First-principles data

Crystal & Symmetry & Case & Method & Remark & Result \\
\hline
F⁻-induced Si–H bond scission in the SiGeSn model cluster Si(SiH$_3$)(SnH$_3$)(OH)–H in water & - & extra explicit waters: 3, etchant: 1 M, mechanism: associative & ωB97M-V/C-PCM//B3LYP-D4 & this method missed its lab check; no saddle was found, so a constrained structure stands in for it & ΔG$_{TS1}$ relative to the sum of the isolated reactants (Si–F bond making, T = 25 °C) 31.6 kJ mol⁻¹ \\
SiF(CH$_3$)$_3$(ads) → SiF(CH$_3$)$_2$(ads) + CH$_3$(ads) on Pt(111) & - & - & rev-vdW-DF2 & this method missed its lab check & intrinsic activation energy of the surface step, from the adsorbed reactant 0.96 eV; apparent activation barrier, referenced to the gas-phase reactant 0.49 eV \\
amorphous In-Ga-Zn oxide (In:Ga:Zn = 3:1:2) & - & O atom (neighbours Ga at 1.84 Å (which has 4 O), Zn at 1.95 Å (4 O), Ga at 1.96 Å (5 O); 2.96 Å from the defect) at an O vacancy (charge 0; the missing O was bonded to 1 In, 1 Ga and 2 Zn; nearest metals In at 1.4 Å, Zn at 1.8 Å, Zn at 2.6 Å, Ga at 3.0 Å and Ga at 3.6 Å) & r²SCAN with half a core hole & such values missed their lab check; a learned potential made the glass & oxygen K-edge absorption threshold shift ΔE relative to the same atom in the absence of the defect -0.35 eV; shift in the center of gravity of the O K-edge absorption relative to the same atom without the defect 0.25 eV \\
h-boron nitride & - & Va$_{\mathrm{N}}$–Si$_{\mathrm{B}}$, at the measured lattice, charge +1, spin 1/2, about C2 symmetry, nucleus: B with 3 N at 1.42 to 1.45 Å, 2.48 Å from the atom with the most spin, mean of 2 alike & PBEsol on HSE06 geometries & - & isotropic component of the boron-11 hyperfine interaction 7.20 MHz; ¹¹B anisotropic hyperfine constant b (A∥ = a + 2b) 1.08 MHz; boron-11 quadrupole coupling constant (QCC) 3.54 MHz; spin-up minus spin-down electron count in the atom's Voronoi cell 0.007 electrons \\
MoO$_2$I adsorbed on O-precovered Mo(110) with 6.2 O atoms per nm² & - & in-plane cell area 1.12 nm² & rev-vdW-DF2 & the layer rearranges into a higher form than its reference, and a lower one may exist & net charge of the adsorbed species by Bader analysis -1.90 e; work function change upon adsorption, ΔΦ -0.36 eV; highest unscaled harmonic adsorbate frequency ω$_{max}$ 497 cm⁻¹ \\
α-cristobalite SiO2(101) with 2.4 OSiMe3 and 2.4 OH per nm² & - & O atom (in a molecule with no bond to the surface; bonded to C; accepting 2 H bonds from O) of intact adsorbed 2,2,6,6-tetramethyl-3,5-heptanedione (enol), coverage 0.61 per nm² & r²SCAN ΔSCF on r²SCAN+rVV10 geometries & not checked against measurements; one of several forms of this termination & core-level O 1s binding-energy shift (relative to O bonded to C in gaseous Hthd) 0.02 eV; initial-state part of the O 1s shift (relative to O bonded to C in gaseous Hthd) 0.82 eV; final-state (screening) part of the O 1s shift (relative to O bonded to C in gaseous Hthd) -0.80 eV \\
TiN(111), with a full layer of NH in the places of the next N & - & Cl atom (in ClF, which has no bond to the surface; bonded to F; accepting 2 H bonds from N) of reacted ClF3 (split into ClF2 (on Ti) and F (on Ti)), coverage 1.08 per nm² & PBEsol ΔSCF on r²SCAN+rVV10 geometries & its lab check passed, but had no case like this; an idealized termination; other products may be lower; a charge-transfer final state, so the main line may lie higher & Cl 2p3/2 core-level binding energy relative to E$_F$ (calibrated against one experimental peak) 198.96 eV \\
reaction Rh(acac)3* → Rh(acac)2* + acac* on Al/Rh-terminated RhAl(110) & - & acac: acetylacetonate & harmonic transition-state theory on optB88-vdW//rev-vdW-DF2 & the same calculation in rev-vdW-DF2 missed its lab check on barriers; the barrier may be far too high, as the path may not begin at the reactant's lowest pose; DFT didn't follow the whole path & log10 k$_{fwd}$ (s⁻¹) at 200 °C 4.4; log10 k$_{fwd}$ (s⁻¹) at 300 °C 6.2; log10 k$_{fwd}$ (s⁻¹) at 400 °C 7.4 \\
Sc diffusion along the coincidence interface of Rh(111) with Ti-terminated TiN(111) & - & matched at 16:13 surface cells, rotated by 13.9°, TiN strained by -0.4% and -0.4% & RPBE & the same calculation in r2SCAN missed its lab check; an idealized interface & energy of substitutional Sc relative to the lowest-energy Sc configuration there 0.00 eV \\
V_O centre in the near-interface region of the Al$_2$O$_3$/4H-SiC(0001) system & - & 0.8 Å into the a-Al$_2$O$_3$ from interface 1, (0001) Si face of 4H-SiC in contact with Al$_2$O$_3$ & HISS & one site in one model; a metastable level in HSE06; includes a wider rearrangement of the stack; the same calculation in HSE06 missed its lab check & position of the +1/0 charge transition level relative to the valence-band maximum of 4H-SiC 1.40 eV \\
AlN, layered hexagonal, buckling suppressed by constraint, cation-site dopants Ca (16.7%) and Zr (16.7%) & - & in-plane cell vectors of the wurtzite phase's (0001) plane scaled by +2% biaxial strain, one special quasi-random Al$_{32}$Ca$_8$Zr$_8$N$_{48}$ cell & r²SCAN+rVV10 & - & effective number of nearest neighbors of N 3.5; mean bond length at N sites 1.953 angstrom \\
CH3C(O)2CHC(CH2)O adsorbed on Ir(100) & - & - & rev-vdW-DF2 & this method missed its lab check & formation energy referenced to gas-phase CH$_4$, H$_2$O and H$_2$ 4.17 eV \\
beta-gallium sesquioxide & - & point defect P$_{\mathrm{O}}$, oxygen site having 3 gallium neighbours, mean distance 1.87 Å, excess of spin-up over spin-down worth 1 μB at charge +2 and 0 μB at charge +1, charge +2 relaxed to a metastable form & r2SCAN meta-GGA & one charge is never the lowest (negative U); from an extrapolated curve; such barriers missed their lab check, and real ones can be far lower & Marcus barrier for electron capture in charge state +2 0.85 eV \\
reaction SiH3CH3* → CH3* + SiH3* on Si-terminated PtSi(011) (axes b < a < c) precovered with 4.4 PF3 per nm² & - & in-plane cell area 1.58 nm² & harmonic transition-state theory on rev-vdW-DF2 & this method missed its lab check on clean surfaces' barriers; counts from the reactant's rearranged layer; the search may have missed a lower arrangement of the layer & log10 of the reactive sticking probability at 300 °C, assuming no blocking by the layer -12.6 \\
ZnInGaO4 & R3m & Er on In's site, ordered model, neutral, 1e20 defects/cm³, 300 K, relaxation-time approximation & HSE06 (partly with r²SCAN force constants) + T-matrix and Boltzmann transport & the same calculation in r2SCAN missed its lab check; the real, disordered material conducts heat much less well & MFP below which phonons contribute 50% of the lattice thermal conductivity 160 nm \\
product-side complex on the gas-phase ligand-exchange pathway from RhH$_2$Cl + AlH$_3$ to RhH$_3$ + AlH$_2$Cl & - & singlet spin state & PW6B95-D3(BJ)//ωB97X-D3(BJ) & not checked against measurements & H(298 K) − ΣH(free reactants, 298 K) -285.9 kJ mol⁻¹ \\
non-crystalline In–Ga–Zn oxide with [In]:[Ga]:[Zn] = 3:2:1 & - & Ga atom (neighbours O at 1.83, 1.86 and 1.89 Å; H at 1.63 Å; nearest metal Zn at 3.22 Å; 1.63 Å from the defect) at an O vacancy holding one H (charge -1; as H on metal; the missing O was bonded to 1 In, 1 Ga and 1 Zn; nearest metals Zn at 1.9 Å, Ga at 1.9 Å, In at 2.2 Å, Ga at 3.2 Å and In at 3.7 Å) & HSE06 on r²SCAN geometries & such values missed their lab check; a learned potential made the glass; metals trap two of the electrons, and in HSE06 such forms are almost never as stable as charge +1 & ⁷¹Ga quadrupolar coupling constant C_Q 20.3 MHz; asymmetry parameter η of the electric field gradient tensor 0.61 \\
H_i close to the Si(111)–SiO$_2$ boundary & - & depth 3.4 Å in amorphous SiO$_2$ measured from interface 1, 1 O bonds in the +1 charge state, 1 Si bonds in the -1 charge state, E$_F$ at VBM(Si), chemical potential from isolated H$_2$ & r2SCAN meta-GGA & one site in one model; not checked against measurements & ΔH$_f$ (q = +1) 0.79 eV \\
gas-phase reaction GeCl4 + (CH3)2NNH2 → GeCl3NHN(CH3)2 + HCl & - & - & ωB97M-V//ωB97X-D3(BJ) & - & ratio of the Eckart tunneling-corrected to the uncorrected rate constant for the highest TS at 100 °C 1; ratio of the Eckart tunneling-corrected to the uncorrected rate constant for the highest TS at 200 °C 1; ratio of the Eckart tunneling-corrected to the uncorrected rate constant for the highest TS at 300 °C 1; ratio of the Eckart tunneling-corrected to the uncorrected rate constant for the highest TS at 400 °C 1 \\
amorphous Al2O3 on amorphous In3GaZn2O8 & - & In atom (bonded to 4 O at 2.08 to 2.16 Å and 1 N at 2.19 Å; bonded to the added N; 6.4 Å into the amorphous In3GaZn2O8 from the interface) at an O vacancy with added N (charge +1; 7.0 Å into the amorphous In3GaZn2O8 from the interface) in a stack & PBEsol ΔSCF on HSE06 geometries & atoms' shifts narrowly missed their lab check; one small model of the interface; includes a wider rearrangement of the stack & In 3d core-level shift with respect to the mean binding energy in the interior of a-In$_3$GaZn$_2$O$_8$ without the defect 0.06 eV; initial-state contribution to the In 3d core-level shift relative to the mean line position inside defect-free amorphous In$_3$GaZn$_2$O$_8$ 0.14 eV; total minus initial-state In 3d BE shift, both measured from the mean line inside the amorphous In$_3$GaZn$_2$O$_8$ with the defect absent -0.08 eV \\
bare monoclinic ZrO2(-111) & - & O atom (in C12H10Co2O6; bonded to C, and to Zr of the surface; O-C 1.15 Å, O-surface Zr 2.55 Å) of reacted dicobalt hexacarbonyl tert-butylacetylene (rearranged), coverage 0.75 per nm² & r²SCAN on r²SCAN+rVV10 geometries & other products may be lower; less sure, as electrons probably drifted into a level that the hole pulls down & QTAIM charge of O in the presence of the core hole, including the hole's charge -0.74 e; Bader electrons gained by the adsorbate upon core-hole creation (overestimates the charge transfer) 0.13 \\
a shorted capacitor of wurtzite Al0.67Sc0.33N (0001) between Ta-ended TaN(111) electrodes & - & 8 cation planes thick, ordered alloy with zigzag chains of the rarer cation, rock-salt TaN strained to fit the film, abrupt single-domain model, polarized from bottom to top, with one N moved from the film's outermost layer into the electrode at the top interface, one per 55 Å², neutral cell, planes counted from the interface that the polarization points away from & r²SCAN+rVV10 & not checked against measurements; the electrode is strained by up to 5.4%; an electrode reconstructed; the defect may be spread over several sites & g(E$_F$) for cation layer 7 0.017 per eV per cation; g(E$_F$) for cation layer 8 0.066 per eV per cation \\
HfO$_2$ + 12.5 at.% Gd (cation basis), orthorhombic Pbca, antipolar, with 3.12% of O sites empty to balance the dopant charge & - & epitaxial constraint: polar phase (001), biaxial strain -2%, orientation of lowest energy for this phase, 1 SQS, Hf$_{28}$Gd$_4$O$_{62}$ & r²SCAN+rVV10 & not checked against measurements; 4f levels left out & calculated band gap (counting any defect levels) 4.32 eV \\
platinum dialuminide (PtAl$_2$) & Fm$\bar{3}$m, no. 225 & fluorite structure, uniaxial tension along [211], all other stress components relaxed & r2SCAN meta-GGA & past the first instability in r2SCAN & lateral strain ε$_{lat}$ parallel to [01$\bar{1}$] at 7.5% axial extension -5.3 %; lateral strain ε$_{lat}$ parallel to [01$\bar{1}$] at 8.1% axial extension -6.2 %; lateral strain ε$_{lat}$ parallel to [01$\bar{1}$] at 8.8% axial extension -7.7 %; lateral strain ε$_{lat}$ parallel to [01$\bar{1}$] at 10% axial extension -14.2 % \\
a shorted capacitor of wurtzite Al0.67Sc0.33N (0001) on Mo(110) and under Ru(0001) & - & 8 cation planes thick, ordered alloy with zigzag chains of the rarer cation, bcc Mo and hcp Ru strained to fit the film, abrupt single-domain model & RPBE on r²SCAN+rVV10 geometries & not checked against measurements; such voltages were far off in lab checks, mostly with the wrong sign & (φ$_n$^top − φ$_n$^bottom)/e at zero displacement field 0.33 V \\
SiGeSeTe in SnS-type monolayer form, Si and Te up, Ge and Se down & - & after relaxation of an initially polar structure & PBEsol with spin-orbit coupling & not checked against measurements; another form is lower than the polar one & E$_{VBM}$ − E$_{vac}$,above at k = 0.75·ΓX -3.832 eV; conduction band minimum relative to the vacuum above (at 0.15 of the way from X to S) -3.621 eV \\
amorphous In-Ga-Zn oxide (In:Ga:Zn = 4:1:1) & - & In atom (bonded to 5 O; 3.82 Å from the defect) at an O vacancy holding one H (charge +1; as H on metal; the missing O was bonded to 4 In; nearest metals In at 2.1 Å, In at 2.2 Å, In at 2.3 Å, In at 2.8 Å and In at 3.8 Å) & HSE06 on r²SCAN geometries & such values missed their lab check, which had only other elements; a learned potential made the glass & ¹¹⁵In quadrupole coupling C_Q (eQV_zz/h) 283 MHz \\
MoF6 adsorbed on bare β-Si3N4(0001) & - & coverage 0.67 per nm², intact & rev-vdW-DF2//r²SCAN+rVV10 & not checked against measurements; partly dissociated, with a bond stretched by over 18%; the gap nearly closes, so it's sensitive to the cell and method; the surface is metastable, as it has a lower form; at best metastable, as a reacted form is lower in r2SCAN+rVV10 & adsorption energy, negative when adsorption is favourable -1.50 eV \\
ordered Hf$_{0.5}$Zr$_{0.5}$O$_2$ & P$\bar{1}$, no. 2 & point defect Pd$_{\mathrm{Hf}}$, ordered alloy & DD-RSH-CAM & - & nearest-neighbour distance d$_{NN}$ of Pd (neighbour: O), charge -3 2.09 angstrom; magnitude of the Pd displacement from its lattice site for defect charge -3 0.71 angstrom; nearest-neighbour distance d$_{NN}$ of Pd (neighbour: O), charge -4 1.95 angstrom; magnitude of the Pd displacement from its lattice site for defect charge -4 1.27 angstrom \\
the reactant complex of the gas-phase ligand exchange Ga(CH3)3 + SiCl(CH3)3 → Ga(CH3)2Cl + Si(CH3)4 & - & singlet & ωB97X-D3(BJ) & - & ΔS(298 K, 1 bar) relative to separated reactants -152.8 J/(mol K); overall charge on the first reactant's atoms by Hirshfeld (stockholder) partitioning -0.18 e \\
rock-salt magnesium monoxide & - & point defect Rh$_{\mathrm{Mg}}$, charge 0, spin 1/2, about D4h symmetry, nucleus: O with 5 Mg at 2.09 to 2.13 Å and 1 Rh at 2.12 Å, 2.12 Å from the atom with the most spin, mean of 4 alike & HSE06 hybrid DFT & - & isotropic hyperfine interaction with the oxygen-17 nucleus -10.2 MHz; ¹⁷O anisotropic HFCC A$_{aniso}$ (A∥ = A$_{iso}$ + 2A_aniso) -1.82 MHz; oxygen-17 quadrupole coupling constant (QCC) -3.64 MHz; η$_Q$ 0.01; spin-up minus spin-down electron count in the atom's Voronoi cell 0.005 electrons; integrated s spin density inside the atomic PAW sphere 0.001 electrons \\
trinickel silicide (Ni$_3$Si) & Pm$\bar{3}$m, no. 221 & point defect Re$_{\mathrm{Ni}}$, chemical-potential range limited by precipitation of the pure elements or by vacancies forming spontaneously, without other compounds as competing phases & RPBE on r²SCAN geometries & not checked against measurements & defect formation energy of dissolved Re, Ni-rich chemical potentials, bulk Re reference 1.50 eV; defect formation energy of dissolved Re, Si-rich chemical potentials, bulk Re reference 0.93 eV \\